Simulation summary

| formula | symmetry | system | method | remark | result | expt. |
|---|---|---|---|---|---|---|
| hafnon (hafnium(IV) silicate) | - | La on the Hf site paired with P on the Si site, charge +1, spin 1/2, about C2v symmetry, nucleus: Si with 4 O at 1.61 to 1.62 Å, 1.62 Å from the atom with the most spin | PBEsol on HSE06 geometries | not a gapped ground state in this method | N↑ − N↓ in the atom's Voronoi cell -0.004 electrons | - |
| splitting of surface-bound WO2Cl2 into adsorbed WO2Cl and one chlorine adatom on the silicon-terminated (112) face of tetragonal WSi2 precovered with 12.1 oxygen atoms per square nanometer | - | 1.24 nm² cell | harmonic transition-state theory on rev-vdW-DF2 | this method missed its lab check on clean surfaces' barriers; the saddle has no imaginary mode on a rigid slab; the surface itself rearranges; the layer rearranges into a higher form than its reference, and a lower one may exist; may include a further rebuilding of the surface; may be too fast, as any rise to the separated fragments isn't counted | base-10 logarithm of the reaction probability per incident gas molecule at 300 °C, if not blocked by the layer -8.1 | - |
| borosilicate glass with four B to 15 Si (modelled as Si30B8O72) | - | reaction B-O + H2 → B-H + H-O of one molecule with one B-O bond, at one 1.36 Å bond picked as typical, with the attacked B bonded to 3 O, and the leaving O to 1 B and 1 Si at an angle of 125° to the bond | PBE0-D3(BJ) on r2SCAN+rVV10 geometries | the same calculation in r2SCAN+rVV10 missed its lab check on reaction energies; the glass is a bond-switching model; the attacked bond doesn't fully break | ΔE_rxn (vs. free molecule + empty glass, negative = favourable) 0.81 eV | - |
| In2O3 (amorphous) | - | In atom (bonded to 6 O; 3.67 Å from the defect) at an O vacancy (charge 0; the missing O was bonded to 4 In; nearest metals In at 1.7 Å, In at 2.0 Å, In at 2.3 Å, In at 2.7 Å and In at 3.4 Å) | DFT (r2SCAN) | such values missed their lab check, which had only other elements; a learned potential made the glass | QCC C_Q for In-115 131 MHz; asymmetry parameter of the nuclear quadrupole interaction 0.67 | - |
| hydroxylated α-Al2O3(0001), with 15.3 bridging OH per nm² | - | band of the bend of OH bonded to two Al (the 2nd highest in wavenumber of 3 such; 5 modes per cell) at the reacting site after the step O-H* + (O)2MoF4* → (O)3MoF3* + HF (earlier: MoF6 binds at O-H and loses F as HF, then the grafted group loses F as HF to another O-H), 1.4 nm² cell | DFT (PBEsol) | such values missed their lab check in r2SCAN+rVV10; the product may have lower forms | harmonic band position averaged over modes with intensities as weights 895 cm-1 | - |
| indium monophosphide | - | C on the P site paired with a P antisite on the In site, charge 0, spin 1/2, about Cs symmetry, nucleus: P with 4 In at 2.56 to 2.57 Å, 4.33 Å from the atom with the most spin | PBEsol on HSE06 geometries | the isotropic part lacks core polarization; in a test radical the isotropic part was over 25% off the all-electron value | ³¹P isotropic hyperfine interaction a_iso 90.7 MHz; axial hyperfine parameter b of phosphorus-31 (with A∥ = a + 2b) 7.01 MHz | - |
| amorphous InGaZnO_x (In/Ga/Zn molar ratio 2/1/1) | - | O atom (neighbours Ga at 1.96 Å (which has 5 O), Zn at 1.98 Å (4 O), Zn at 2.13 Å (5 O), In at 2.14 Å (6 O); 2.62 Å from the defect) at interstitial H (charge -1; as H on metal; nearest metals Ga at 1.6 Å, In at 2.6 Å, Ga at 2.7 Å, Zn at 2.7 Å and Ga at 2.8 Å) | DFT (r2SCAN) | not checked against measurements; a learned potential made the glass; usually not the lowest form at this charge; without the cell's charged background, about 0.2 eV higher per unit of positive charge; with the core hole its sign may differ | initial-state O 1s core-level shift (CLS) from the mean O binding energy in the defect-free film -0.43 eV; ΔEB(O 1s, initial state) with respect to the same site in the defect-free cell -0.37 eV | - |
| YAG (Y3Al5O12) | Ia-3d | Cr on Y's site | r2SCAN with HSE06 band edges | a further charge may be stable; the carriers may be the host's own; a charge may not be stable; this method missed its lab check | most positive thermodynamically stable charge state 2 e | - |
| reaction AlH3(N(CH3)3)* → AlH3* + N(CH3)3* on Al-terminated RuAl(100) precovered with 7.4 CO per nm² | - | 1.07 nm² cell | harmonic transition-state theory on optB88-vdW//rev-vdW-DF2 | the same calculation in rev-vdW-DF2 missed its lab check on clean surfaces' barriers; only an estimate, as no saddle converged; may be too fast, as any rise to the separated fragments isn't counted | log10(kf/s⁻¹) at 200 °C 0.5; log10(kf/s⁻¹) at 300 °C 2.9; log10(kf/s⁻¹) at 400 °C 4.5; base-10 logarithm of the reaction probability per incident gas molecule at 300 °C, if not blocked by the layer 0.0 | - |
| Co | P63/mmc | (10-12) surface, unreconstructed, terrace ending in a close pair of planes, vicinal to (10-11), lowest-energy edge termination in PBEsol, whose least coordinated atom is Co with 7 neighbours | RPBE on rescaled PBEsol geometries | not checked against measurements | surface energy 2.24 J/m² | Co (Fm-3m): mean surface energy = 2.282 J/m² (high temperature, near melting point) |
| β-Si3N4(0001) surface with 6.0 Cl atoms and 6.0 NH groups per nm² | - | etch step (*N)SiCl3 + HF(g) → *NH + SiCl3F(g) (HF breaking the last Si-N back bond; once the site has reacted with 2 HCl), 1.50 nm² cell | r2SCAN+rVV10 | includes the strain of a crowded layer | barrier ZPE correction (referenced to the adsorbed initial state) -0.06 eV; zero-point energy correction to the TS energy with respect to the isolated reactants 0.00 eV; zero-point energy correction to the adsorption energy prior to reaction 0.06 eV; zero-point energy correction to the reaction energy from separated reactants to separated products 0.10 eV | - |
| a Ga vacancy near the interface of HfO2 on GaN(0001) | - | 6.1 Å into the GaN from interface 1, the Ga face, (0001), of GaN against HfO2, at a site bonded to 4 N | TASK | one site in one model; shallow levels aren't counted; the defect moves or rebonds away from this site | stable defect charge at EF − EV = 0, with EV that of GaN 3 e; lowest-energy charge state with the Fermi level at the GaN CBM -3 e | - |